Calculated properties

layered LiNbO₂(0001)/trigonal SnS₂(0001) interface by r2SCAN+rVV10 → ideal work of separation 0.841 J m⁻², shortest interatomic distance across the interface 2.41 angstrom, interface dipole Δ -3.69 eV
PtSeTe/InSe bilayer by HSE06 with r2SCAN's spin-orbit shift → calculated band gap E_g of the bottom layer 2.39 eV, calculated band gap E_g of the top layer 1.13 eV
MgCl2 on ZrS2 by r2SCAN+rVV10 with HSE06 band edges (remark: this method failed a lab check: barrier for holes) → band offset VBM(bottom layer) − VBM(top layer) 2.18 eV
monoclinic Ni₅Ge₃(001)/cubic BP(111)B by r2SCAN+rVV10 with HSE06 band edges (remark: this method failed a lab check: a barrier's change between two metals on one substrate) → Schottky barrier to the conduction band 1.51 eV, Schottky barrier to the valence band 0.439 eV
rock-salt PaAs(100)/zinc-blende BeTe(110) interface, fit 2 by r2SCAN+rVV10 → shortest interatomic distance across the interface 2.47 angstrom, interface dipole Δ -0.890 eV
Im-3m Mo(110) on C2/m Hf2Te(001) by r2SCAN+rVV10 → ideal work of separation 2.53 J m⁻², shortest interatomic distance across the interface 2.73 angstrom, contact potential across the interface 1.24 eV
interface of In₀.₁₂₅Al₀.₀₆₂₅Ga₀.₈₁₂₅As with Al₀.₀₆₂₅Ga₀.₉₃₇₅As₀.₇₅Sb₀.₂₅, strained to GaAs (001) by HSE06 + SOC → band offset CBM(second layer) − CBM(first layer) 0.162 eV, band offset VBM(first layer) − VBM(second layer) -0.324 eV, calculated band gap E_g of the first layer 1.19 eV, calculated band gap E_g of the second layer 1.03 eV
Cmc21 Ag5SbS4(010) on P63/mmc BaAgP(11-20) by r2SCAN+rVV10 → ideal work of separation 1.14 J m⁻², shortest interatomic distance across the interface 2.12 angstrom, interface dipole Δ 1.69 eV
fcc Pb(100)/cubic BeSe(110) interface by r2SCAN+rVV10 → shortest interatomic distance across the interface 3.55 angstrom, interface dipole Δ -0.172 eV
fcc Al(111)/cubic Li₂Se(111) by r2SCAN+rVV10 with HSE06 band edges (remark: this method failed a lab check: a barrier's change between two metals on one substrate) → Schottky barrier to the conduction band 1.81 eV, Schottky barrier to the valence band 1.87 eV
MAX-phase Zr₂InN(0001)/tetragonal Cu₂HgGeS₄(001) interface by r2SCAN+rVV10 (remark: this method failed a lab check: work of separation) → ideal work of separation 3.59 J m⁻²
Pnma BaCO3(101) on F-43m AlP(100) by r2SCAN+rVV10 → ideal work of separation 1.07 J m⁻², shortest interatomic distance across the interface 1.83 angstrom, interface dipole Δ -2.81 eV